crystal & symmetry & system & method & energy of substitution [eV] \\
\hline
Sc$_{2}$C & P$\bar{3}$m1 & N incorporated on the C sublattice, 1 out of 9 & hybrid DFT (HSE06) & -2.3 \\